Computed values

crystal  space group  case  functional  result
CaZnP2  P21/m  wavelength: 248  HSE06 with independent particles  absorption coefficient α at λ = 248 nm from the HSE06 band structure 124.18 per μm; independent-particle optical dielectric constant from the HSE06 band structure 9.53
TiSnWO6  P21/c  -  r2SCAN  incompressibility 122 GPa